First-principles data

We ran MACE-MPA-0+D3(BJ) (machine-learned potential) on ordered CdS0.5Se0.375Te0.125 (space group Pm, #6) (-1% uniaxial strain along [001]) and found that its average volume per atom is 27.6 A^3/atom.